| compound | functional | remark | 0 K thermochemical threshold energy [eV] |
|---|---|---|---|
| dissociative electron attachment to gas-phase SnFBr yielding F⁻ and SnBr | CCSD(T)//ωB97X-D3(BJ) | not checked against measurements | 1.72 |